Mg5In (space group P-62m), (10-10) surface, 14.4 Å film
functional: r²SCAN
electron work function: 3.51 eV

GeSe2 (space group P-3m1), sheet, 4 layers
functional: optB88-vdW
electron work function: 5.96 eV

NbCoPb(110) slab (space group F-43m), 6.3-Å-thick slab
functional: GGA-PBE
electron work function: 4.23 eV

NaTl, thin film exposing the (110) face, thickness: approx. 8 Å
functional: DFT-LDA
electron work function: 3.29 eV

Ag2Cu, thin film exposing the (0001) face, thickness ≈ 13 Å, indexed as {111} in the underlying cubic cell, Cd substituted for the outermost Ag
functional: DFT-LDA
remark: doubtful: the k-mesh, or the interpolation on it, may be too coarse
electron work function: 4.54 eV

ordered Hf0.5Zr0.5N(11-20) slab (space group P-6m2), 9.4-Å-thick slab
functional: GGA-PBE
electron work function: 3.85 eV

Zr2Si (space group I4/mcm), (101) surface, 4.1 Å film
functional: GGA-PBEsol
electron work function: 3.52 eV

MnCoPdNi(110) slab (space group Pmm2), 4.2-Å-thick slab
functional: GGA-PBEsol
electron work function: 4.88 eV